First-principles data

Q: What does r²SCAN+rVV10 give for a neutral vacant Sb site (Va_Sb) (site 2 of 3) in Ga₇P₄Sb₃ (space group Cm, monoclinic) (42-atom supercell) (remark: doubtful: the moment doesn't fit the electron count, so bands are partly filled on this k-mesh)?
A: The total spin magnetic moment of the cell is 0.852 μ_B and the maximum local spin moment is 0.095 μ_B.

Q: What does r²SCAN+D3(BJ) give for In replacing Nb (In_Nb) in strontium aluminum niobate (space group Fm-3m, cubic) (1 out of 4) (remark: doubtful)?
A: The total spin magnetic moment of the cell is 1.984 μ_B.

Q: What does LAK give for a neutral K antisite on the In site (K_In) in K₂NaInAs₂ (space group C2/c, monoclinic) (24-atom supercell) (remark: doubtful)?
A: The total spin magnetic moment of the cell is 1.978 μ_B.

Q: What does HSE06 give for a neutral vacant Sc site (Va_Sc) (13-fold site) in Sc₆NiGa₂ (space group P-62m, hexagonal) (27-atom supercell) (remark: doubtful)?
A: The total spin magnetic moment of the cell is 7.006 μ_B.

Task: estimate the PBEsol result for P substituting for O (site 2 of 5) in Li4MoO5 (space group P-1) (1 in 20).
Answer: total spin magnetic moment of the cell 1 μ_B

Q: What does PBEsol give for B substituting for Si in MgSiO3 post-perovskite (space group Cmcm) (1 in 12)?
A: The total spin magnetic moment of the cell is 1 μ_B and the maximum local spin moment is 0.324 μ_B.

Q: What does PBEsol give for As replacing S (As_S) (site 2 of 6) in AgP₂BiS₆ (space group P-1, triclinic) (1 out of 24)?
A: The total spin magnetic moment of the cell is 1 μ_B and the maximum local spin moment is 0.248 μ_B.

Task: estimate the r²SCAN+D3(BJ)-ATM result for Cl replacing O (Cl_O) in Rb₃IrO₄ (space group I4/mmm, tetragonal) (25% Cl doping).
Answer: total spin magnetic moment of the cell 1 μ_B and maximum local spin moment 0.409 μ_B

Q: What does PBEsol+U give for Sn substituting for P in CsNaCuP (space group P21/m) (1 in 8)?
A: The total spin magnetic moment of the cell is 0.920 μ_B and the maximum local spin moment is 0.187 μ_B.

Task: estimate the PBEsol result for Ta replacing Ba (Ta_Ba) in barium nickelate (space group P6₃mc, hexagonal) (1 out of 6).
Answer: total spin magnetic moment of the cell 3 μ_B and maximum local spin moment 0.703 μ_B

Task: estimate the HSE06 result for a neutral Co antisite on the Ge site (Co_Ge) in Co₆BGe₂ (space group P-62m, hexagonal) (27-atom supercell).
Answer: total spin magnetic moment of the cell 29.31 μ_B and maximum local spin moment 1.879 μ_B

Task: estimate the PBEsol result for Ti substituting for Fe in K2TlFeO4 (space group I-4) (1 in 4) (remark: not the ground state).
Answer: total spin magnetic moment of the cell 14.07 μ_B and maximum local spin moment 3.635 μ_B

Task: estimate the PBEsol result for a neutral Cd vacancy in CdZn3S2Se2 (space group R3m) (32-atom cell) (remark: doubtful).
Answer: total spin magnetic moment of the cell 0.288 μ_B and maximum local spin moment 0.059 μ_B

Task: estimate the r2SCAN result for Ge replacing P (Ge_P) in KZnP (space group P6₃/mmc, hexagonal) (1 out of 8) (remark: doubtful: the moment doesn't fit the electron count, so bands are partly filled on this k-mesh).
Answer: total spin magnetic moment of the cell 0.556 μ_B and maximum local spin moment 0.117 μ_B

Q: What does r²SCAN+rVV10 give for Hg substituting for Al in MnIr3Al2 (space group P-3m1) (1 in 12) (remark: doubtful)?
A: The total spin magnetic moment of the cell is 25.07 μ_B.

Q: What does LDA give for a neutral vacant Cl site (Va_Cl) in ThOHCl (space group R-3m, rhombohedral) (32-atom supercell)?
A: The total spin magnetic moment of the cell is 0.998 μ_B and the maximum local spin moment is 0.106 μ_B.

Task: estimate the HISS result for a neutral vacant Ag site (Va_Ag) in CoNi₂AgAl₄ (space group P4/mmm, tetragonal) (32-atom supercell) (remark: doubtful).
Answer: total spin magnetic moment of the cell 7.51 μ_B

Q: What does PBEsol give for K replacing Zr (K_Zr) in reidite (zirconium orthosilicate) (space group I4₁/a, tetragonal) (1 out of 4)?
A: The total spin magnetic moment of the cell is 3 μ_B and the maximum local spin moment is 0.328 μ_B.

Task: estimate the mTASK result for Bi substituting for Se in BeZnSeTe (space group R3m) (1 in 7).
Answer: total spin magnetic moment of the cell 1 μ_B and maximum local spin moment 0.312 μ_B

Task: estimate the LDA result for a neutral Al antisite on the Sb site (Al_Sb) (site 2 of 5) in Ga₂Al₅As₂Sb₅ (space group R3m, rhombohedral) (42-atom supercell) (remark: doubtful: the moment doesn't fit the electron count, so bands are partly filled on this k-mesh).
Answer: total spin magnetic moment of the cell 0.664 μ_B and maximum local spin moment 0.046 μ_B

Task: estimate the PBEsol+D3(BJ) result for Hg substituting for Ag in KAgF6 (space group R-3m) (1 in 4).
Answer: total spin magnetic moment of the cell 0.998 μ_B and maximum local spin moment 0.251 μ_B

Q: What does PBEsol give for Ti replacing Bi (Ti_Bi) in CsLi₂BiBr₆ (space group R-3, rhombohedral) (1 out of 4)?
A: The total spin magnetic moment of the cell is 1 μ_B and the maximum local spin moment is 0.887 μ_B.

Task: estimate the PBEsol result for Cu replacing Co (Cu_Co) in full-Heusler MnCo₂Sn (1 out of 16) (remark: doubtful).
Answer: total spin magnetic moment of the cell 39.53 μ_B

Q: What does r2SCAN give for Al replacing Pb (Al_Pb) (8-fold site) in Cs₃RbCd₂Pb₂ (space group Pm, monoclinic) (1 out of 8)?
A: The total spin magnetic moment of the cell is 1 μ_B and the maximum local spin moment is 0.156 μ_B.

Q: What does WC give for Hg replacing In (Hg_In) (site 1 of 2) in YScIn₂N₄ (space group P4mm, tetragonal) (1 out of 8) (remark: doubtful)?
A: The total spin magnetic moment of the cell is 0.337 μ_B and the maximum local spin moment is 0.046 μ_B.

Task: estimate the r²SCAN+rVV10 result for Fe replacing Ru (Fe_Ru) in layered perovskite distrontium ruthenate (space group I4/mmm, tetragonal) (1 out of 5).
Answer: total spin magnetic moment of the cell 4 μ_B and maximum local spin moment 3.920 μ_B

Q: What does r2SCAN give for a neutral vacant Bi site (Va_Bi) (6-fold site) in Ba₃Sc₂Bi₄ (space group C2/m, monoclinic) (27-atom supercell)?
A: The total spin magnetic moment of the cell is 3 μ_B and the maximum local spin moment is 0.779 μ_B.

Q: What does r2SCAN give for Sb substituting for Bi (site 1 of 2) in MnBi2GeS6 (space group R3) (1 in 6) (remark: not the ground state; doubtful)?
A: The total spin magnetic moment of the cell is 15 μ_B and the maximum local spin moment is 4.352 μ_B.

Q: What does r2SCAN give for As substituting for O (site 1 of 2) in ScAlO3 perovskite (space group Pnma) (1 in 24)?
A: The total spin magnetic moment of the cell is 1 μ_B and the maximum local spin moment is 0.360 μ_B.

Task: estimate the PBEsol result for a neutral vacant Cs site (Va_Cs) in Cs₂LiCoC₆N₆ (space group Fm-3m, cubic) (32-atom supercell).
Answer: total spin magnetic moment of the cell 1 μ_B and maximum local spin moment 0.354 μ_B

Task: estimate the r²SCAN+D3(BJ) result for a neutral vacant In site (Va_In) (site 4 of 4) in In₄Al₄P₃As₅ (space group Cm, monoclinic) (32-atom supercell) (remark: doubtful: the moment doesn't fit the electron count, so bands are partly filled on this k-mesh).
Answer: total spin magnetic moment of the cell 2.082 μ_B and maximum local spin moment 0.450 μ_B

Q: What does r2SCAN give for Se substituting for Cl in Ba4As2ClI (space group P2/m) (1 in 4)?
A: The total spin magnetic moment of the cell is 1 μ_B and the maximum local spin moment is 0.353 μ_B.